Calculated properties

Crystal; Case; Functional; Remark; Minimum log10 ratio of the uptake rate on Mo(110) to that on Si₃N₄ at 250 °C; Minimum log10 ratio of the uptake rate on Mo(110) to that on Si₃N₄ at 400 °C; Minimum log10 ratio of the uptake rate on Mo(110) to that on Si₃N₄ at 550 °C; Orders of magnitude by which uptake on Mo(110) is faster than on Si₃N₄ at 250 °C, upper limit; Orders of magnitude by which uptake on Mo(110) is faster than on Si₃N₄ at 400 °C, upper limit; Orders of magnitude by which uptake on Mo(110) is faster than on Si₃N₄ at 550 °C, upper limit
clean Mo(110) vs. a-Si₃N₄, σ(NH₂) = 4.3 nm⁻², σ(NH) = 4.3 nm⁻²; "initial uptake of MoO2Cl2 after the inhibitor methanesulfonic acid (100 Pa; a full layer wherever it stays), precursor partial pressure 10 Pa"; transition-state theory on rev-vdW-DF2//r2SCAN+rVV10 (no better than guessing on published processes); "this method missed its lab check on sticking probabilities; first steps on ideal surfaces, not a film's selectivity; one patch of a glass that a learned potential made; the limits are for a further step that takes 1 s or no time; the slab has a lower form; this approach missed its lab check on selectivity; uptake on Mo(110) is rough; uptake on Si3N4 may be too high"; 1.7; -1.7; -3.9; 5.1; 4.0; 3.3